DFT results

Compound; Case; Theory; Remark; Result
Si(110), with one H on each top Si atom; "band of the rock of CH3 bonded to Si (mixed with the antisymmetric Si-C stretch of CH3 bonded to Si; the 2nd highest in wavenumber of 3 such; 2 modes per cell) at the reacting site after the step Si-H* + SiMe3(NMe2) → Si-SiMe3* + HNMe2, 1.3 nm² cell"; PBEsol; "not checked against measurements; the product may have lower forms"; IR intensity per cell with the field normal to the surface 0.1 km/mol
hydroxylated (0001) face of La2O3 in the hexagonal phase with an areal density of 10.0 OH per nm²; "band of the O-H stretch of weakly hydrogen-bonded OH bonded to three La (the lower in wavenumber of 2 such; one mode per cell) at the reacting site before the step O-HfCl3* + H2O → O-HfCl2(OH)* + HCl (earlier: HfCl4 binds at O-H and loses Cl as HCl), A_cell = 1.2 nm²"; r2SCAN+rVV10; "not checked against measurements; one of several forms of this termination"; IR intensity per cell with the field normal to the surface 27 km/mol
α-cristobalite SiO2(101) surface with 4.9 single silanol groups per nm²; "band of the bend of OH bonded to Si (mixed with the motion of the slab's own bonds; 2 modes per cell) at the reacting site after the step O-MoCl4* + BEt3 → O-MoEtCl3* + BEt2Cl (earlier: MoCl5 binds at O-H and loses Cl as HCl), A_cell = 1.6 nm²"; PBEsol; "not checked against measurements; the product may have lower forms; less sure, as it couples to atoms that were held"; IR intensity per cell with the field normal to the surface 52 km/mol
bare Ir(111) surface; "band of the Ir-O stretch of O bonded to Ir and Mo (mixed with the Mo-Cl stretch of Cl bonded to Ir and Mo; one mode per cell) at the reacting site after the step MoO2Cl2 → MoOCl2* + O*, A_cell = 1.0 nm²"; r2SCAN+rVV10; "not checked against measurements; the product may have lower forms"; IR intensity per cell with the field normal to the surface 0.1 km/mol
amorphous InGaZnO4 slab bearing 6.9 OH per square nanometer of surface; "band of the Ga-O stretch of O bonded to Ga and Hf (mixed with the Hf-O stretch of O bonded to Ga and Hf; one mode per cell) at the reacting site after the step O-H* + HfCl4 → O-HfCl3* + HCl, A_cell = 1.2 nm²"; PBEsol; "not checked against measurements; one small patch, and a learned potential made the glass; the product may have lower forms"; IR intensity per cell with the field normal to the surface 0.2 km/mol
bare Mo(110) surface; "band of the antisymmetric Mo-N stretch of N bonded to two C and two Mo (mixed with the skeletal bend at N bonded to two C and two Mo; one mode per cell) at the reacting site before the step NMe2* → MeN=CH2* + H* (earlier: NMe2 is adsorbed alone), A_cell = 1.1 nm²"; PBEsol; not checked against measurements; IR intensity per cell with the field normal to the surface 0.0 km/mol
bare (0001)-oriented β-Si3N4 surface; "band of the torsion of CH3 bonded to N (mixed with the skeletal bend at Si bonded to three C and N; one mode per cell) at the reacting site after the step SiMe3(NMe2) → SiMe3* + NMe2*, A_cell = 1.5 nm²"; PBEsol; "not checked against measurements; the product may have lower forms; less sure, as it couples to atoms that were held"; IR intensity per cell with the field normal to the surface 0.0 km/mol
bare Ru(0001); band of the C-H stretch of CH bonded to two C and Co (5 modes per cell) at the reacting site after the step CoCp(CO)2 → Co(C5H5)(CO)* + CO*, 1.0 nm² cell; PBEsol; "not checked against measurements; the product may have lower forms"; IR intensity per cell with the field normal to the surface 0.3 km/mol
bare Al(111) surface; band of the umbrella of CH3 bonded to Si (3 modes per cell) at the reacting site before the step SiMe3* → SiMe2* + Me* (earlier: SiMe3(NMe2) dissociates at its bond to NMe2), A_cell = 1.1 nm²; r2SCAN+rVV10; not checked against measurements; IR intensity per cell with the field normal to the surface 5.6 km/mol
otherwise H-covered Ge(001)-2×1; band of the antisymmetric deformation of GeH3 bonded to Ge (2 modes per cell) at the reacting site before the step GeH3* → GeH* + H2(g) (at the two atoms of one dimer (Ge-GeH3 and Ge-H)), 2.6 nm² cell; r2SCAN+rVV10; not checked against measurements; IR intensity per cell with the field normal to the surface 0.8 km/mol
hydroxylated monoclinic HfO2(001), with 7.6 bridging OH per nm²; "band of the O-H stretch of hydrogen-bonded OH bonded to two Hf (the higher in wavenumber of 2 such; one mode per cell) at the reacting site before the step O-H* + O-HfCl3* → (O)2HfCl2* + HCl (earlier: HfCl4 binds at O-H and loses Cl as HCl; one surface proton had also moved), 1.1 nm² cell"; r2SCAN+rVV10; not checked against measurements; IR intensity per cell with the field normal to the surface 4.5 km/mol
Si0.5Ge0.5(100) with every dimer's Si capped by OH and its Ge by H, the OH groups on alternate sides of the row; band of the O-H stretch of hydrogen-bonded OH bonded to Si (2 modes per cell) at the reacting site after the step O-H* + MoO2Cl2 → O-MoO2Cl* + HCl, A_cell = 1.2 nm²; PBEsol; "not checked against measurements; one random arrangement of the alloy; the product may have lower forms; rough, from few k-points"; in-plane IR intensity per cell (x + y) 2500 km/mol